First-principles data

W2O7 [#146], (10-11) facet by r²SCAN => E_surf 0.7 J m⁻²
Au3Cs4 [#166], (0001) facet by r2SCAN+rVV10 => E_surf 0.1 J m⁻²